First-principles data

1. film of CaAgP(101̄0) [P6̄2m] on Cs₂HgO₂(001) [I4/mmm]: r²SCAN+rVV10 work of separation 0.72 J m-2, smallest cross-interface atomic separation 2.23 angstrom, interface dipole potential 3.06 eV
2. junction between In₀.₃₇₅Ga₀.₆₂₅As and InAs₀.₆₂₅P₀.₃₇₅, pseudomorphic on InP(001): HSE06+SOC conduction band offset ΔEc (positive if lower in In₀.₃₇₅Ga₀.₆₂₅As) 0.003 eV, valence band offset ΔEv (positive if lower in InAs₀.₆₂₅P₀.₃₇₅) 0.093 eV, calculated band gap Eg of In₀.₃₇₅Ga₀.₆₂₅As 0.602 eV, calculated band gap Eg of InAs₀.₆₂₅P₀.₃₇₅ 0.697 eV